First-principles data

[vdW-DF2] La2Rh2Pd (Immm) (remark: doubtful: it includes the strain energy of another functional's geometry): ΔE_f = -0.78 eV/atom
[PBEsol+DMFT] BaCuO2 (P4/mmm): largest persistent d-electron local moment in the paramagnet = 0.098 μB, maximum equal-time d-shell moment = 0.674 μB, quasiparticle mass enhancement factor m*/m_b = 1.224